DD-PBE0 on HSE06 geometries gives a beryllium dopant on a gallium site ($\mathrm{Be_{Ga}}$) in beta-gallia (charge 0, spin 1/2, on the Ga site with 4 O at a mean 1.84 Å, about Cs symmetry, nucleus: Ga with 6 O at 1.94 to 2.09 Å, 4.19 Å from the atom with the most spin, mean of 2 alike) a quadrupole coupling eQVzz/h of ⁶⁹Ga of 9.50 MHz and a net spin on the atom (in its Voronoi cell) of 0.000 electrons.

DD-PBE0 on HSE06 geometries gives an indium–cadmium defect pair ($\mathrm{In_{Ga}}$–$\mathrm{Cd_{Ga}}$) in wurtzite gallium(III) nitride (charge +1, spin 1, about C1 symmetry, nucleus: Ga with 4 N at 1.93 to 1.95 Å, 5.19 Å from the atom with the most spin) a quadrupole coupling eQVzz/h of ⁶⁹Ga of 11.3 MHz and a net spin on the atom (in its Voronoi cell) of -0.002 electrons.